Computed values

GaTeCl [Pnma, no. 62] by DD-r²SCANH with spin-orbit coupling -> excess of the least direct gap over the band gap by DD-r2SCANH 0.16 eV
scheelite-type strontium tungsten oxide by DD-r²SCANH with spin-orbit coupling -> excess of the least direct gap over the band gap by DD-r2SCANH 0.00 eV
BaLuHO2 [P31] by DD-r²SCANH with spin-orbit coupling -> excess of the least direct gap over the band gap by DD-r2SCANH 0.07 eV
Cu2Ga2Te3Se [C2, no. 5] by DD-r²SCANH with spin-orbit coupling -> excess of the least direct gap over the band gap by DD-r2SCANH 0.00 eV
GaAl3N4 [Cm, no. 8] by DD-r²SCANH with spin-orbit coupling -> excess of the least direct gap over the band gap by DD-r2SCANH 0.00 eV
chalcopyrite BeCN2 [I-42d, no. 122] by DD-r²SCANH -> excess of the least direct gap over the band gap by DD-r2SCANH 0.00 eV
dolomite-type MgSn(BO3)2 by DD-r²SCANH with spin-orbit coupling -> excess of the least direct gap over the band gap by DD-r2SCANH 0.09 eV
scandium orthoaluminate perovskite [Pnma, no. 62] by DD-r²SCANH -> excess of the least direct gap over the band gap by DD-r2SCANH 0.17 eV
ZnUO4 [Pbcn] by DD-r²SCANH with spin-orbit coupling -> excess of the least direct gap over the band gap by DD-r2SCANH 0.02 eV
Ba2Ge5Si3O18 [P-6, no. 174] by DD-r²SCANH with spin-orbit coupling -> excess of the least direct gap over the band gap by DD-r2SCANH 0.20 eV
Li2TiTeO6 [Pnn2, no. 34] by DD-r²SCANH with spin-orbit coupling -> excess of the least direct gap over the band gap by DD-r2SCANH 0.00 eV
HfTiO4 [I41/amd] by DD-r²SCANH with spin-orbit coupling -> excess of the least direct gap over the band gap by DD-r2SCANH 0.00 eV